a single Cu adatom on one layer of pseudomorphic Rh on Ir(111)
functional: r²SCAN+rVV10
remark: the program warned about an electronic state; the added element's arrangement is assumed
distance to the nearest Rh atom (at the easiest hop's saddle): 2.41 Å
height above the clean surface's outermost atom (at the easiest hop's saddle): 1.94 Å
Bader charge (at the easiest hop's saddle): 0.17 e
magnitude of its Hirshfeld spin moment (at the easiest hop's saddle): 0.00 μB

a single Ru adatom on Rh(110)
functional: PBEsol
remark: functionals disagree on its spin
distance to the nearest Rh atom (at its lowest site): 2.47 Å
height above the clean surface's outermost atom (at its lowest site): 1.19 Å
Bader charge (at its lowest site): 0.10 e
magnitude of its Hirshfeld spin moment (at its lowest site): 0.84 μB

a single Ru adatom on two layers of pseudomorphic Rh on Ru(0001)
functional: PBEsol
remark: functionals disagree on its spin; the added element's arrangement is assumed
distance to the nearest Rh atom (at its lowest site): 2.33 Å
height above the clean surface's outermost atom (at its lowest site): 1.61 Å
Bader charge (at its lowest site): 0.18 e
magnitude of its Hirshfeld spin moment (at its lowest site): 0.00 μB
energy in the hcp hollow less that in the fcc hollow: -0.274 eV